DFT results

* MnTe4 (space group P4/mcc): HSE06 (remark: not the ground state) near-Fermi-level density of states (DOS, window half-width ≈ 0.4 eV) 0.409 states/eV per atom, spin polarization ratio near the Fermi energy 53.02 %, largest local magnetic moment (spin contribution) 4.031 μ_B
* Ti3Sn intermetallic (space group Pm-3m), substitutional chromium impurity at the tin site (CrSn), 1 out of 8: GGA-PBEsol near-Fermi-level density of states (DOS, window half-width ≈ 0.4 eV) 1.326 states/eV per atom
* Y4AsPSe2 (space group P2/m), substitutional antimony impurity at the phosphorus site (SbP), 1 out of 4: GGA-PBEsol near-Fermi-level density of states (DOS, window half-width ≈ 0.4 eV) 0.319 states/eV per atom
* Ti4CrGa3 (space group I4/mmm): MS-PBEl near-Fermi-level density of states (DOS, window half-width ≈ 0.4 eV) 0.743 states/eV per atom